Computed values

Crystal & Symmetry & Case & Functional & Tensile stress across the cleavage plane when rigidly opened by 1.05 Å [GPa] & Tensile stress across the cleavage plane when rigidly opened by 1.4 Å [GPa] & Tensile stress across the cleavage plane when rigidly opened by 1.9 Å [GPa] & Tensile stress across the cleavage plane when rigidly opened by 2.6 Å [GPa] & Tensile stress across the cleavage plane when rigidly opened by 3.6 Å [GPa] \\
\hline
Be (beryllium) & P6$_3$/mmc, no. 194 & mode I cleavage on (0001), cut between atomic planes 1.78 Å apart & r²SCAN & 15.9 & 6.84 & 2.57 & 1.11 & 0.38 \\